Computed values

According to DFT-LDA, ordered Sc0.75In0.25N (space group No. 123) has a calculated bandgap energy of 0.23 eV. At the GGA-PBEsol level, CoNiSi4(11-20) surface (space group No. 166) (7.6 Å film) shows a calculated bandgap energy of 0.00 eV.